Within PBEsol ΔSCF on r2SCAN+rVV10 geometries, an O atom (in C6H19GaHfN3O2; bonded to Ga and Hf) of the adsorbed product of the step Ga-O-H* + Hf(NMe2)4 → Ga-O-Hf(NMe2)3* + HNMe2 (earlier: GaMe3 binds at O-H and loses Me as CH4, then H2O replaces the grafted group's Me with OH, releasing CH4 (twice)) on α-cristobalite SiO2(101) surface with 4.9 single silanol groups per nm² (coverage 0.61 per nm²) (remark: its lab check passed, but had no case like this; the product may have lower forms) is found to have a core-level O 1s binding energy (from the vacuum level of the adsorbate-free surface, calibrated to one measured line) of 536.14 eV and a core-level O 1s binding-energy shift (relative to the substrate's own line) of -1.81 eV.
A surface O atom (bonded to 2 H and Zr; donating an H bond to O; 0.9 Å above the adsorbate-free surface's top heavy atom) beside reacted acetic acid (split into C2H3O2 (on Zr) and H (on O)) on ZrO2(-111) (monoclinic, hydroxylated, bridging OH at 4.5 nm⁻²) (coverage 0.75 per nm²) was studied in HSE06 ΔSCF on r2SCAN+rVV10 geometries (remark: its lab check passed, but had no case like this; other products may be lower), where its core-level O 1s binding energy (from the vacuum level of the adsorbate-free surface, calibrated to one measured line) equals 538.00 eV and its core-level O 1s binding-energy shift (relative to the substrate's own line) equals 3.37 eV.
Within r2SCAN ΔSCF on r2SCAN+rVV10 geometries, a surface O atom (bonded to 3 Al, and to Hf of the adsorbate; level with the adsorbate-free surface's top heavy atom; one of 3 alike) beside intact adsorbed Hf(NEtMe)4 on pristine (0001) facet of α-phase Al2O3 (coverage 0.73 per nm²) (remark: its lab check passed, but had no case like this) is found to have a core-level O 1s binding energy (from the vacuum level of the adsorbate-free surface, calibrated to one measured line) of 535.70 eV, a core-level O 1s binding-energy shift (relative to the substrate's own line) of 0.36 eV, an initial-state part of the O 1s shift (relative to the substrate's own line) of 0.44 eV and a final-state (screening) part of the O 1s shift (relative to the substrate's own line) of -0.08 eV.
Within PBEsol ΔSCF on r2SCAN+rVV10 geometries, an O atom (bonded to Mo; one of 2 alike) of intact adsorbed MoO2Cl2 on Si(100)-(2×1) with every dimer capped by one NH2 and one H, the NH2 groups aligned on one side of the row (coverage 0.85 per nm²) (remark: its lab check passed, but had no case like this; at best metastable, as a reacted form is lower; less sure, as electrons probably drifted into a level that the hole pulls down) is found to have a core-level O 1s binding energy (from the vacuum level of the adsorbate-free surface, calibrated to one measured line) of 534.82 eV.
hydroxylated monoclinic HfO2(-111), with 2.3 terminal OH, 2.3 bridging OH and 2.3 H2O per nm² was studied in HSE06 ΔSCF on r2SCAN+rVV10 geometries (remark: its lab check passed, but had no case like this), where its core-level O 1s binding energy (interior line, about 5 Å deep, from the vacuum level, calibrated to one measured line) equals 534.72 eV.
The mean line of the regular O atoms inside the amorphous InGaZnO4 in a stack of a-Al2O3/a-InGaZnO4 stack was studied in PBEsol ΔSCF on HSE06 geometries (remark: one small model of the interface), where its core-level O 1s binding energy (from the valence band maximum of amorphous InGaZnO4, calibrated to one measured line) equals 528.93 eV.
Within LAK ΔSCF on r2SCAN geometries, an O atom (bonded to 4 Hf at 2.04 to 2.83 Å; 2.6 Å from the defect's centre; 4.5 Å into the amorphous HfO2 from the electrode's outer plane) at an O vacancy (4.3 Å into the amorphous HfO2 from the electrode's outer plane) in a stack of TiN(001)/a-HfO2/TiN(001) MIM structure (remark: atoms' shifts narrowly missed their lab check; one small model of the interface; the stack has a lower, rebuilt form; the oxide's binding energies are probably too high) is found to have a core-level O 1s binding energy (from the Fermi level, calibrated to one measured line) of 531.23 eV.
Within r2SCAN ΔSCF on r2SCAN+rVV10 geometries, an O atom (in HMoO3; bonded to Mo, and to Ga of the surface) of the adsorbed product of the step O-MoO2Cl* + H2O → O-MoO2(OH)* + HCl (earlier: MoO2Cl2 binds at O-H and loses Cl as HCl) on a-InGaZnO4 with OH coverage of 6.9 nm⁻² (coverage 0.86 per nm²) (remark: its lab check passed, but had no case like this; one small patch, and a learned potential made the glass; the surface is metastable, as it has a lower form; the product may have lower forms) is found to have a core-level O 1s binding energy (from the vacuum level of the adsorbate-free surface, calibrated to one measured line) of 536.07 eV, a core-level O 1s binding-energy shift (relative to the substrate's own line) of 1.52 eV, an initial-state part of the O 1s shift (relative to the substrate's own line) of 1.29 eV and a final-state (screening) part of the O 1s shift (relative to the substrate's own line) of 0.23 eV.
An O atom (bonded to H and O; one of 2 alike) of gaseous hydrogen peroxide (H2O2) (isolated molecule) was studied in HSE06 ΔSCF on r2SCAN+rVV10 geometries, where its core-level O 1s binding energy (from the vacuum level, calibrated to one measured line) equals 540.89 eV and its core-level O 1s binding-energy shift (relative to O bonded to 2 H in gaseous H2O) equals 0.99 eV.